[SevenNet-l3i5 (machine-learned potential)] ScAlTa2O8 in P2, No. 3: energy of formation = -3.03 eV/atom
[PBE] Sc3Al2N5 in R-3m, -1.5% uniaxial strain along [0001]: calculated band gap = 0.23 eV